H$_{3}$PO$_{4}$-assisted hydrolysis of the Si–N bond in the silicon nitride cluster model Si(NH$_{2}$)F$_{2}$-NH$_{2}$ in aqueous solution, with 3 extra explicit water molecules and 1 M etchant, via an associative route; ωB97M-V/SMD//B3LYP-D4 (remark: this method missed its lab check; the change with temperature is unreliable; ωB97M-V's Si-N barriers are far below those from measured etch rates); Gibbs free energy of activation ΔG‡ at 80 °C for the greatest climb from the reactants or any previously reached minimum: 61.0 kJ mol⁻¹; log₁₀(k$_{TST}$/s⁻¹) per bond (80 °C, [etchant] = 1 M): 3.8; Gibbs free energy of activation ΔG‡ at 160 °C for the greatest climb from the reactants or any previously reached minimum: 60.2 kJ mol⁻¹; log₁₀(k$_{TST}$/s⁻¹) per bond (160 °C, [etchant] = 1 M): 5.7
the reaction CH2CHCHCH2O* → CH2CHCCH2O* + H* on Ru(10-11); harmonic transition-state theory on r2SCAN+rVV10//rev-vdW-DF2 (remark: the same calculation in rev-vdW-DF2 missed its lab check on barriers); base-10 logarithm of the forward reaction rate constant in s⁻¹ at 200 °C: 12.5; base-10 logarithm of the forward reaction rate constant in s⁻¹ at 300 °C: 12.6; base-10 logarithm of the forward reaction rate constant in s⁻¹ at 400 °C: 12.7; log₁₀(k_−1/s⁻¹), reverse step, per site with θ = 1 for each reacting adsorbate, T = 300 °C: 7.2
amorphous multicomponent oxide with In, Ga and Zn cations in a mole ratio of 2:2:1, Ga atom (bonded to 4 O at 1.80 to 1.89 Å), quenched sample no. 3, free of defects; LAK on r2SCAN geometries (remark: such values missed their lab check; a learned potential made the glass); ⁷¹Ga quadrupole coupling constant (C_Q): 19.8 MHz
pristine (001) facet of C54-type TiSi$_{2}$, N atom (bonded to H and 2 C, and to Ti of the surface) of intact adsorbed HNMe2, adsorbate coverage of 0.64 per nm²; RPBE ΔSCF on r2SCAN+rVV10 geometries (remark: its lab check passed, but had no case like this; the thin slab distorts; the surface is metastable, as it has a lower form); E$_{B}$(N 1s) (E$_{F}$ = 0, calibrated to one experimental line): 400.60 eV
MoOF$_{3}$* → MoOF$_{2}$* + F* on Mo(110); optB88-vdW//rev-vdW-DF2 (remark: the same calculation in rev-vdW-DF2 missed its lab check); reaction barrier measured from the adsorbed reactant: 0.41 eV
N on O's site in amorphous In2O3, at an O site originally bonded to In at 2.09 Å, In at 2.14 Å, In at 2.17 Å; DFT-r2SCAN (remark: a learned potential made the glass; not checked against measurements, and a related check on crystals missed; a single hole may be bound too weakly; one site in one model); effective correlation energy U: -0.15 eV
the reaction CHCO* → CHC* + O* on Rh(111) precovered with 6.0 CH3C per nm², 1.01 nm² cell; r2SCAN+rVV10//rev-vdW-DF2 (remark: not checked against measurements; the slab's lower magnetic state isn't used); surface reaction energy ΔE, each adsorbate in its own cell: 0.79 eV
layer of atomic molybdenum adsorbed on the silicon-terminated (10$\bar{1}$1) face of hexagonal MoSi$_{2}$, in-plane cell area 1.07 nm²; RPBE//rev-vdW-DF2 (remark: not checked against measurements; the surface itself rearranges; lies above a mixture of thinner and denser layers in rev-vdW-DF2); average formation energy per adsorbate with respect to solid Mo, 3.7 adsorbates/nm²: 0.77 eV; average formation energy per adsorbate with respect to solid Mo, 5.6 adsorbates/nm²: 0.68 eV
gaseous NiPr2⁺, singlet, rearranged, cation of: diisopropylaminyl radical; ωB97X-D3(BJ); Hirshfeld atomic charge of N: 0.02 e
otherwise Cl-covered Si(001) with a (2×1) reconstruction, reaction SiH3CH3(g) → SiH2CH3* + H* (dissociative adsorption) at the two atoms of one dimer (bare Si and bare Si), A = 2.36 nm² per surface cell; rev-vdW-DF2//r2SCAN+rVV10 (remark: not checked against measurements); E$_{ads}$ of the unreacted molecule (negative = bound): -0.74 eV; reaction energy with the separated reactants as the zero of energy, to the product: -2.29 eV
adsorbed HI on Si-terminated Mo$_{5}$Si$_{3}$(110); detailed balance with unit sticking on optB88-vdW//rev-vdW-DF2 (remark: the same calculation in rev-vdW-DF2 missed its lab check on binding energies; some starts fell apart, so it may be short-lived); log10(k$_{des}$/s⁻¹) at 200 °C: 10.6; log10(k$_{des}$/s⁻¹) at 300 °C: 11.4; log10(k$_{des}$/s⁻¹) at 400 °C: 11.9
one Y atom on suspended single-layer 1H-MoSe$_{2}$ containing one Mo vacancy; r2SCAN+rVV10 (remark: this method missed its lab check); binding energy at the global-minimum site with respect to the free atom, positive if bound: 10.31 eV; E$_{TS}$ − E$_{free}$ atom for penetration through the sheet: -6.25 eV; energy of the Y atom at its global minimum site, bulk Y as reference: -5.97 eV; energy of the penetration transition state referenced to bulk Y: -1.91 eV; relative energy of the deepest site (zero: adatom on pristine sheet): -8.15 eV; energy of the penetration transition state referenced to the adatom on the pristine sheet: -4.09 eV